DFT results

At the DFT-r2SCAN level, Cd2Bi2S4IBr (Cm) shows a calculated energy gap of 2.10 eV. According to DFT-r2SCAN, the (11-20) wurtzite aluminum antimonide surface (10.9 Å film) has a calculated energy gap of 1.44 eV. Measurements on bulk AlSb (zincblende, F-43m) find a band gap of 1.6 eV (0 K). According to PBE0, ScIn3O6 (R3) has a calculated energy gap of 4.41 eV. According to revTPSS, RhAg3 (Cmmm) has a calculated energy gap of 0.00 eV.